DFT results

According to PBE+rVV10L, Ga4TeSe3 [P3m1] (+2.4% uniaxial strain along [11-20]) (remark: doubtful: the gap is so narrow that the bands may be inverted) has a directionally averaged hole effective mass (harmonic mean) of 0.095 m_e.
According to r²SCAN, ordered W0.5Mo0.5N [No. 9] (+0.5% biaxial strain in the (010) plane) has a longest Mo–X distance (X = first-shell neighbor) of 2.264 angstrom and a strain component in the direction normal to (010) of -0.426 %.